Calculated properties

## 10-cation-layer free-standing slab of F-43m zinc blende ZnO bounded by (110) faces, indexed using lattice parameters 4.5, 4.5 and 4.5 Å, 2×2 simulation cell, 6 H2O per 58 Å² added to each of the two surfaces
r²SCAN+rVV10 results
remark: not checked against measurements
mean bond length of H2O bound to 1 cation (at the surface): 2.36 Å
mean Bader charge of H2O bound to 1 cation (at the surface): -0.02 e